DFT results

We ran r2SCAN meta-GGA on Cr4Ir4Rh5 (space group #87) and found that its partial DOS of Cr 3d states at EF per eV and Cr atom is 0.79, its partial DOS of Rh 4d states at EF per eV and Rh atom is 0.77 and its partial DOS of Ir 5d states at EF per eV and Ir atom is 0.81. We ran r2SCAN meta-GGA on Ba5Sr (space group #65) and found that its partial DOS of Ba 5d states at EF per eV and Ba atom is 0.86 and its partial DOS of Sr 4d states at EF per eV and Sr atom is 0.59. We ran r2SCAN+rVV10 shifted to the HSE06 gap on Cl6Te6Zr (space group #57) and found that its na(589 nm) is 3.08, its refractive index at 589 nm for light polarized along b is 2.95 and its refractive index nc at 589 nm is 3.40. We ran r2SCAN+rVV10 on Br6KLiNb (space group #15) and found that its average partial charge on potassium by Bader partitioning is 0.86 e, its average partial charge on lithium by Bader partitioning is 0.91 e, its average partial charge on niobium by Bader partitioning is 1.99 e and its average partial charge on bromine by Bader partitioning is -0.63 e.